Within HSE, substitutional Cu on the Zn site adjacent to a missing Zn atom (Cu_Zn–v_Zn) in ZnO (charge 0, spin 3/2, about C1 symmetry, nucleus: Cu with 4 O at 1.82 to 1.94 Å, part of the defect and with the most spin) (remark: transition-metal guests' couplings missed their lab check; sensitive to the k-mesh; much of the isotropic part may be the PAW potential's error; rough, as it's sensitive to the k-mesh; the orbital term is left out, and may be large) is found to have a principal ⁶³Cu hyperfine value (smallest in size) of -118 MHz, a principal ⁶³Cu hyperfine value (middle in size) of -156 MHz, a principal ⁶³Cu hyperfine value (largest in size) of -223 MHz and a core-polarization part of the isotropic ⁶³Cu hyperfine coupling of -97.6 MHz.